[r²SCAN] Ti2PdP2 (space group P6_3/mmc, #194): interband ε2 (3 eV) = 12, interband ε2 (5 eV) = 8.4
[r2SCAN+rVV10] Rb2SrCd2S4 (space group C2/m, #12): nearest neighbours (Cd–S) = 2.46 Å, nearest neighbours (Sr–S) = 2.95 Å, nearest neighbours (Rb–S) = 3.43 Å
[r²SCAN] Ti3Mn (space group Immm, #71): elastic constant (C11) = 279 GPa, elastic constant (C12) = 88.9 GPa, elastic constant (C13) = 80.0 GPa, elastic constant (C22) = 236 GPa, elastic constant (C23) = 91.9 GPa, elastic constant (C33) = 262 GPa
[r2SCAN+U shifted to the HSE06 gap] Li6V2O7 (space group P-1, #2): refractive index at long wavelengths = 1.99, electronic permittivity = 3.95, refractive index at 589 nm = 2.06, birefringence at long wavelengths = 0.191, birefringence at 589 nm = 0.224, Abbe number = 17
[HSE06] C16H19BrO3S (space group P-1, #2): calculated least direct gap = 4.20 eV, calculated band gap with spin-orbit coupling = 4.20 eV
[r²SCAN] Pd5Au4Bi (space group P4/mmm, #123) (remark: elastically unstable): density = 14.8 g/cm³
[r²SCAN] φ-AgIn2 (space group I4/mcm): mean Bader charge (Ag) = -0.42 e, mean Bader charge (In) = 0.21 e
[r²SCAN] Ba3Bi2PuO9 (space group P-3m1, #164): energy of formation = -2.42 eV/atom
[r2SCAN+U] Mn3Ti3Te2O16 (space group Cm, #8): magnetisation = 0.20 T
[HSE06] Ag3CdF7 (space group Cm, #8): calculated least direct gap = 0.65 eV
[r²SCAN] Y2TaRu5B2 (space group P4/mbm): field gradient Vzz (Y) = 11.0 ×10²¹ V/m², field gradient's asymmetry (Y) = 0.32, field gradient Vzz (Ta) = -11.9 ×10²¹ V/m², field gradient's asymmetry (Ta) = 0.00, quadrupole coupling size (Ta) = 911 MHz, highest NQR line (Ta) = 195 MHz
[r²SCAN] Sr2MnGaS5 (space group P1, #1): mean Bader basin volume (Sr) = 18.5 Å³, mean Bader basin volume (Mn) = 10.9 Å³, mean Bader basin volume (Ga) = 12.3 Å³, mean Bader basin volume (S) = 28.4 Å³
[r²SCAN] Ir2Cu2Zn3 (space group P-1, #2): electrons per atom (filled shells, Ir 5d) = 8.4, band centre from the Fermi level (filled shells, Ir 5d) = -2.86 eV, electrons per atom (filled shells, Cu 3d) = 9.8, band centre from the Fermi level (filled shells, Cu 3d) = -3.13 eV, electrons per atom (filled shells, Zn 3d) = 10, band centre from the Fermi level (filled shells, Zn 3d) = -7.55 eV
[r²SCAN] Ti5VC3 (space group C2/m, #12): interband ε2 (0.5 eV) = 27, interband ε2 (0.75 eV) = 23, interband ε2 (1 eV) = 24, interband ε2 (1.25 eV) = 23, interband ε2 (1.5 eV) = 19, interband ε2 (2 eV) = 17
[r²SCAN] CeVAsO (space group P4/nmm, #129): net moment = 0.01 μB/atom
[HSE06] TaMoTe4 (space group Pmn21): calculated band gap with spin-orbit coupling = 0.00 eV